First-principles data

Task: estimate the r2SCAN+U result for monoclinic TcMnO4Cl (C2/m, no. 12).
Answer: volume 18.6 A^3/atom

Task: estimate the r²SCAN result for hexagonal AuSc2C (P63/mmc, no. 194).
Answer: DOS(E_F) (with SOC) 0.51 per eV per atom

Q: What does HSE give for orthorhombic BeHBr (Cmc21, no. 36)?
A: The calculated band-gap energy is 6.03 eV.

Q: What does r²SCAN give for tetragonal Ba2Pt4Ge3Bi (P-4m2, no. 115)?
A: The R at λ = 450 nm is 43 %, the R at λ = 550 nm is 60 %, the R at λ = 633 nm is 57 % and the R at λ = 650 nm is 56 %.